Computed values

CoNi7Si8 (space group P-1), dilute Pb solute by r²SCAN => heat of solution of Pb 2.25 eV, heat of solution of Pb at saturation 2.25 eV, change of volume by one atom of Pb 12.5 Å³